DFT results

Compound; Space group; Method; net spin moment [Bohr magnetons per atom]
Ba₂YCu₃O₇; Pmmm; DFT-r2SCAN; 0.00